an Al dangling bond (backed by three N) with Si in place of the Al near the interface of Si3N4 on the polar faces of Al0.25Ga0.75N, 0.7 Å into the Al0.25Ga0.75N from interface 1, the metal face, (0001), of Al0.25Ga0.75N against Si3N4 / HSE06 hybrid DFT (remark: one site in one model; shallow levels aren't counted; the defect moves or rebonds away from this site) / q(E$_{F}$ = E$_{VBM}$), Al$_{0.25}$Ga$_{0.75}$N: 2 e / q(E$_{F}$ = E$_{CBM}$), Al$_{0.25}$Ga$_{0.75}$N: 0.00 e